DFT results

r2SCAN gives rock salt BaO a density of 5.98 g/cm³ and a cohesive energy of 5.20 eV/atom. Measurements on it find a density of 5.992 g/cm³ (cubic, single crystal, 298 K) and a cohesive energy of 984 kJ/mol, or 5.1 eV per atom (heats of formation).

r2SCAN+U gives orthorhombic TmMn₂O₅ [Pbam, orthorhombic] a density of 6.99 g/cm³ and an energy above competing phases of -31 meV/atom. When it is measured, the density is 6.9 g/cm³ (X-ray).

r2SCAN gives Cu2ZnIn2S5 [C2221] a density of 4.63 g/cm³, an energy above competing phases of 3 meV/atom and a cohesive energy of 3.59 eV/atom.

r2SCAN+rVV10 predicts that orthorhombic BaSi [Cmcm, orthorhombic] has a density of 4.42 g/cm³, a cohesive energy of 4.08 eV/atom and a states at Fermi level of 0.246 per eV per atom. As measured, it has a density of 4.433 g/cm³ (X-ray).

r2SCAN predicts that TaIr3Al2 [P4/mmm] has a density of 15.83 g/cm³, an energy above competing phases of -3 meV/atom, a cohesive energy of 7.04 eV/atom and a states at Fermi level of 0.26 per eV per atom.

r2SCAN+rVV10 gives orthorhombic NaScTiO₄ [Pmc2₁, orthorhombic] a density of 3.92 g/cm³, an energy above competing phases of 5 meV/atom and a cohesive energy of 6.39 eV/atom.

r2SCAN+rVV10 gives orthorhombic ZnAlSbTe [Pmn2₁, orthorhombic] a density of 4.95 g/cm³, an energy above competing phases of 9 meV/atom and a cohesive energy of 3.04 eV/atom.

r2SCAN+rVV10 gives monoclinic LaAsO₃ [P2₁/c, monoclinic] a density of 5.71 g/cm³, an energy above competing phases of 92 meV/atom and a cohesive energy of 5.80 eV/atom.

r2SCAN+rVV10 gives cubic La₄Pb₃ [I4̄3d, cubic] a density of 8.14 g/cm³, an energy above competing phases of -31 meV/atom, a cohesive energy of 4.59 eV/atom and a states at Fermi level of 0.05 per eV per atom.

r2SCAN gives Zr4Os7Ge6 [Im-3m] a density of 13.00 g/cm³, an energy above competing phases of -16 meV/atom, a cohesive energy of 6.54 eV/atom and a states at Fermi level of 0.05 per eV per atom.

r2SCAN+rVV10 gives tetragonal TiGe₂O₆ [P4₂/mnm, tetragonal] a density of 5.54 g/cm³, an energy above competing phases of 32 meV/atom and a cohesive energy of 5.71 eV/atom.

r2SCAN gives monoclinic Li₂Ba₂HfS₅ [C2/m, monoclinic] a density of 4.46 g/cm³, an energy above competing phases of 15 meV/atom and a cohesive energy of 4.85 eV/atom.

r2SCAN+rVV10 predicts that orthorhombic Sc₂CuSe [Cmcm, orthorhombic] has a density of 5.11 g/cm³, an energy above competing phases of 20 meV/atom, a cohesive energy of 4.86 eV/atom and a states at Fermi level of 0.53 per eV per atom.

r2SCAN gives tetragonal Sr₂BeSi₂O₇ [P4̄2₁m, tetragonal] a density of 3.90 g/cm³, an energy above competing phases of 2 meV/atom and a cohesive energy of 6.27 eV/atom.

PBEsol gives rhombohedral Sc₅Zr₃N₈ [R3̄m, rhombohedral] a density of 5.57 g/cm³, an energy above competing phases of 3 meV/atom and a states at Fermi level of 0.21 per eV per atom.

r2SCAN predicts that tetragonal V₂Sb [P4/nmm, tetragonal] has a density of 6.70 g/cm³, an energy above competing phases of 200 meV/atom, a cohesive energy of 4.04 eV/atom and a states at Fermi level of 0.60 per eV per atom.

r2SCAN+rVV10 gives rock-salt BaS [Fm-3m] a density of 4.31 g/cm³, an energy above competing phases of -327 meV/atom and a cohesive energy of 5.10 eV/atom. Measurements on it find a density of 4.25 g/cm³ and a cohesive energy of 918 kJ/mol (heats of formation).

r2SCAN+U gives monoclinic NaGe₂VO₆ [C2/c, monoclinic] a density of 4.52 g/cm³ and an energy above competing phases of -21 meV/atom.

r2SCAN predicts that L21 Cu₂TiAl has a density of 6.27 g/cm³, an energy above competing phases of -21 meV/atom, a cohesive energy of 4.35 eV/atom and a states at Fermi level of 0.40 per eV per atom.

r2SCAN0 gives triclinic Y₈Al₇SbO₂₄ [P1̄, triclinic] (no spin) a density of 5.50 g/cm³.

r2SCAN gives cubic ZrTa [Fd3̄m, cubic] (no spin) a density of 10.72 g/cm³, a cohesive energy of 6.78 eV/atom and a states at Fermi level of 1.075 per eV per atom.

r2SCAN predicts that orthorhombic Co₂Mn₃O₈ [Pmn2₁, orthorhombic] has a density of 5.29 g/cm³, an energy above competing phases of -7 meV/atom and a cohesive energy of 5.03 eV/atom. When it is measured, the density is 5.13 g/cm³ (orthorhombic).

r2SCAN+rVV10 gives tetragonal Zn₅TeSe₄ [I4̄m2, tetragonal] a density of 5.44 g/cm³, an energy above competing phases of 14 meV/atom and a cohesive energy of 2.93 eV/atom.

r2SCAN gives rhombohedral NaNbO₃ [R3c, rhombohedral] a density of 4.55 g/cm³, an energy above competing phases of -51 meV/atom and a cohesive energy of 5.94 eV/atom. In experiments on NaNbO3 (lueshite, Pbcm), the density is 4.44 g/cm³.

r2SCAN gives orthorhombic MgPd₂Sn₂ [Pmmn, orthorhombic] a density of 8.01 g/cm³, an energy above competing phases of -5 meV/atom, a cohesive energy of 3.84 eV/atom and a states at Fermi level of 0.29 per eV per atom.

r2SCAN gives tetragonal Ir₄ZnGa₃ [P4/mmm, tetragonal] a density of 15.81 g/cm³, an energy above competing phases of -9 meV/atom, a cohesive energy of 5.26 eV/atom and a states at Fermi level of 0.14 per eV per atom.

r2SCAN gives Nb54O [P4/mmm] (no spin) a density of 8.52 g/cm³, a cohesive energy of 6.42 eV/atom and a states at Fermi level of 1.317 per eV per atom.

r2SCAN+rVV10 predicts that orthorhombic LaScO₃ [Pnma, orthorhombic] has a density of 5.83 g/cm³, an energy above competing phases of -72 meV/atom and a cohesive energy of 7.30 eV/atom. In experiments on it, the density is 5.786 g/cm³ (perovskite, from unit-cell volume).

r2SCAN gives cubic SnSb₁₂O₂₀ [I23, cubic] a density of 6.28 g/cm³, an energy above competing phases of 109 meV/atom and a cohesive energy of 4.09 eV/atom.

r2SCAN+rVV10 predicts that alarsite (AlAsO₄) has a density of 3.45 g/cm³, an energy above competing phases of 35 meV/atom and a cohesive energy of 5.24 eV/atom. When it is measured, the density is 3.36 g/cm³ (trigonal, 293 K, X-ray density).

r2SCAN gives ZrOsBe4 [F-43m] a density of 7.93 g/cm³, an energy above competing phases of -116 meV/atom and a cohesive energy of 5.30 eV/atom.

r2SCAN+rVV10 gives monoclinic InSbBr₆ [C2, monoclinic] a density of 4.60 g/cm³, an energy above competing phases of 15 meV/atom and a cohesive energy of 2.61 eV/atom.